[r²SCAN+rVV10] Au1 Ba1 N1 Sr1 in Cmcm, No. 63 (remark: without LO-TO splitting): highest Γ-point phonon frequency = 393 cm^-1